Computed values

crystal  functional  remark  result
the gas-phase ion-pair formation e⁻ + AsH(iPr) → As(iPr)⁺ + H⁻ + e⁻  CCSD(T)//ωB97X-D3(BJ)  not checked against measurements  thermodynamic threshold energy at 0 K 10.19 eV
the reaction CH2OH* → CHOH* + H* on Ru/Si-terminated CsCl-type RuSi(110)  harmonic transition-state theory on RPBE//rev-vdW-DF2  -  log10 of the forward rate coefficient in s⁻¹ at 200 °C 7.8; log10 of the forward rate coefficient in s⁻¹ at 300 °C 8.8; log10 of the forward rate coefficient in s⁻¹ at 400 °C 9.4; common logarithm of the rate constant of the back reaction in s⁻¹ per site, at 300 °C and unit coverages 7.3
BHCl<sub>2</sub>(ads) → BHCl(ads) + Cl(ads) on the Ru(0001) surface  r²SCAN+rVV10//rev-vdW-DF2  the same calculation in rev-vdW-DF2 missed its lab check  reaction barrier measured from the adsorbed reactant 0.07 eV; transition-state energy relative to the gas-phase reactant -2.47 eV
the reaction AlClI3* → AlClI2* + I* on Al-terminated Al3Ta(110)  r²SCAN+rVV10//rev-vdW-DF2  the same calculation in rev-vdW-DF2 missed its lab check; a bond is so stretched that an adsorbate may be little more than its pieces  reaction barrier measured from the adsorbed reactant 0.04 eV